When PdAu₂O₄ in No. 130 is calculated with r²SCAN, the modulus of elasticity in shear is 43.5 GPa, the elastic modulus (E) is 120 GPa, the Poisson's coefficient ν is 0.37, the density is 10.4 g cm⁻³, the bulk modulus is 159 GPa and the universal anisotropy factor AU is 0.84.
We ran r²SCAN on Ag₂Au₃In in No. 59 and found that its real part ε1 of the complex permittivity for 633 nm light is -19 and its ε2 at 633 nm is 7.1.
We ran r²SCAN on Zr₄CN in No. 74 and found that its occupation n_4d per Zr atom is 2.8, its occupied Zr 4d band centre relative to EF is -2.41 eV, its occupation n_2p per C atom is 3.3, its occupied C 2p band centre relative to EF is -3.69 eV, its occupation n_2p per N atom is 4.0 and its occupied N 2p band centre relative to EF is -5.26 eV.
We ran r²SCAN on Co3RhPt4 in Pmma and found that its principal component of the electric field gradient at the rhodium site is -4.05 ×10²¹ V/m² and its EFG asymmetry parameter η at the Rh site is 0.43.
We ran r²SCAN on La2NiCu in P21/m (remark: metallic, and in good metals electrons carry most of the heat) and found that its Pugh's ductility index (B/G) is 4.75, its compressional wave velocity is 2.91 km s⁻¹, its speed of sound (transverse waves) is 1.18 km s⁻¹, its average sound velocity is 1.34 km s⁻¹, its characteristic Debye temperature Θ is 138 K and its minimum lattice thermal conductivity is 0.35 W/(m K).
We ran r²SCAN on Ni₃GaAl₂ in No. 123 and found that its ratio of absorption cross-section to particle volume for a small sphere suspended in water at wavelengths of 400 to 700 nm is 20 μm²/μm³ and its ratio of absorption cross-section to particle volume for a small sphere suspended in water at wavelengths of 700 to 1350 nm is 10 μm²/μm³.
When C12H13BF2O4 in P-1 is calculated with r²SCAN+rVV10, the mean atoms-in-molecules (AIM) charge on C is 0.29 e, the mean atoms-in-molecules (AIM) charge on H is 0.06 e, the mean atoms-in-molecules (AIM) charge on B is 2.48 e, the mean atoms-in-molecules (AIM) charge on O is -1.26 e and the mean atoms-in-molecules (AIM) charge on F is -0.86 e.
We ran r²SCAN on Sc2Mg2AuHgZn2 in P-4m2 and found that its DOS at the Fermi level is 0.29 per eV per atom.
When LaH₂At in No. 59 is calculated with r²SCAN shifted to the HSE06 gap+SOC, the zero-frequency electronic refractive index is 2.70, the electronic part of the relative permittivity (εel) is 7.30, the refractive index n (λ = 589 nm) is 3.03, the long-wavelength birefringence is 0.128, the birefringence at 589 nm is 0.246 and the lowest photon energy with direct absorption coefficient α_dir ≥ 1 μm⁻¹ is 2.58 eV.
When LaRh₂Sn in No. 166 is calculated with r²SCAN, the density of states at the Fermi level with spin-orbit coupling is 0.49 per eV per atom.
We ran r²SCAN on HfPd₆Al in No. 123 and found that its atomic volume is 15.2 Å^3/atom.
We ran r²SCAN+rVV10 on the 121Sb Mössbauer spectrum of KHgSbTe₃ in No. 36 and found that its Sb Mössbauer isomer shift with respect to InSb is -6.50 mm/s, its quadrupolar coupling constant at the Sb nucleus is 0.54 mm/s, its principal component of the electric field gradient at the antimony site is -1.22 ×10²¹ V/m² and its EFG asymmetry parameter η at the Sb site is 0.30.
We ran r²SCAN on V₃Ni₂Rh₃ in No. 71 and found that its modulus of elasticity in shear is 97.6 GPa, its elastic modulus (E) is 257 GPa, its Poisson's coefficient ν is 0.32, its density is 9.44 g cm⁻³, its bulk modulus is 232 GPa and its universal anisotropy factor AU is 0.81.
When Ti6ZnGa in Pm-3 is calculated with r²SCAN, the bulk modulus B is 116 GPa.
We ran r²SCAN on Zr₆TiNb in No. 139 and found that its shortest Zr–Nb bond length is 2.96 Å, its shortest Zr–Ti bond length is 2.96 Å and its distance between nearest zirconium atoms is 3.16 Å.
When K3TlF4 in Amm2 is calculated with r²SCAN, the enthalpy of formation is -2.65 eV/atom.
We ran r²SCAN+rVV10 on CsGdZnPo₃ in No. 63 and found that its net spin moment is 0.00 μB per atom.
When Sc₄Bi₂AsSe in No. 10 is calculated with r²SCAN, the mean atoms-in-molecules (AIM) basin volume for Sc is 12.1 Å^3, the mean atoms-in-molecules (AIM) basin volume for Bi is 38.5 Å^3, the mean atoms-in-molecules (AIM) basin volume for As is 32.4 Å^3 and the mean atoms-in-molecules (AIM) basin volume for Se is 31.2 Å^3.
We ran r²SCAN+rVV10 on Sr₆RhIr in No. 38 and found that its worst-axis ρ0λ is 45.3 ×10⁻¹⁶ Ω m².
When PdIn6Ga2O8 in Fm-3m is calculated with r²SCAN, the electron effective mass is 0.19 m₀.
When PaBr₄F in No. 87 is calculated with r²SCAN+rVV10, the effective electron mass in the c direction is 34 m₀.
We ran r²SCAN+U+rVV10 on RbCo₂SbBr₈ in No. 148 and found that its shortest Co–Br bond length is 2.34 Å, its shortest Sb–Br bond length is 2.81 Å and its shortest Rb–Br bond length is 3.80 Å.
When C₉H₁₈ClN in No. 4 is calculated with HSE, the calculated bandgap energy is 6.72 eV.
When Y₂GaSi in No. 11 is calculated with r²SCAN, the net spin moment is 0.00 μB per atom.